Calculated properties

At the r²SCAN and PBEsol+U level, MnSc2Se2S2 (Cm) shows a second-order elastic constant C11 of 93.1 GPa, a second-order elastic constant C12 of 27.7 GPa, a second-order elastic constant C13 of 46.1 GPa, a second-order elastic constant C22 of 126 GPa, a second-order elastic constant C23 of 40.3 GPa and a second-order elastic constant C33 of 108 GPa.

According to r2SCAN, PbZrO4 (I41md) has a second-order elastic constant C11 of 351 GPa, a second-order elastic constant C12 of 10.8 GPa, a second-order elastic constant C13 of 145 GPa, a second-order elastic constant C33 of 337 GPa, a second-order elastic constant C44 of 72.9 GPa and a second-order elastic constant C66 of 28.3 GPa.